Computed values

Compound	System	Theory	Remark	Optical permittivity perpendicular to c	Optical permittivity along c
wurtzite AlN with Mg on 16.7% of the cation sites and Si on 16.7% of the cation sites	(0001) film at +1% biaxial strain, one quasi-random Al32Mg8Si8N48 cell	r2SCAN	the same calculation in r2SCAN+rVV10 missed its lab check	4.25	4.41
yttrium-doped wurtzite GaN (16.7% of cation sites)	(0001) film at -3% biaxial strain, one quasi-random Ga40Y8N48 cell	PBEsol	the same calculation in r2SCAN+rVV10 missed its lab check	6.13	6.43